Simulation summary

According to PET-OMat-S (machine-learned potential), AlCo2Ce2As (space group P4mm, tetragonal) has a formation energy of -0.56 eV atom⁻¹.
According to MACE-MPA-0 (machine-learned potential), PtMgO2 (space group R-3m, rhombohedral) has a formation energy of -1.62 eV atom⁻¹.
According to DFT (PBE), beta-Ge3N4 (space group P63/m) has a formation energy of 0.00 eV atom⁻¹. In experiments on Ge3N4 (phase not stated), the formation enthalpy is -61.9 kJ/mol (298 K).
According to DFT (r2SCAN), In3P2As (space group Cm, monoclinic) (ordered Cm structure with 50% unlike-atom pairs) has a formation energy of -0.37 eV atom⁻¹.
According to DFT (PBE), Zn3MgHg2Se6 (space group Cm, monoclinic) has a formation energy of -0.65 eV atom⁻¹.
According to PET-OMAD-S+D3(BJ) (machine-learned potential), AlInN2 (space group Pmc2_1, orthorhombic) has a formation energy of -0.79 eV atom⁻¹.
At the DFT-LDA level, Pb3Si3CGe5 (space group P3m1, trigonal) shows a formation energy of 0.44 eV atom⁻¹.
At the WC level, TiZrSn2O6 (space group Amm2, orthorhombic) (remark: doubtful: it relaxed to a cell whose proportions differ from the given one's by over 8%) shows a formation energy of -2.50 eV atom⁻¹.
According to PBE+D3(BJ), WSTe (space group R3m, rhombohedral) has a formation energy of -0.46 eV atom⁻¹.
According to DFT-LDA, Ga2Al3P3As2 (space group R3m, rhombohedral) has a formation energy of -0.49 eV atom⁻¹.
According to MACE-MPA-0 (machine-learned potential), TiPb3O5 (space group I4/mcm, tetragonal) has a formation energy of -1.82 eV atom⁻¹.
At the DFT (PBE) level, Ag2Hg (space group P6/mmm) shows a formation energy of 0.11 eV atom⁻¹.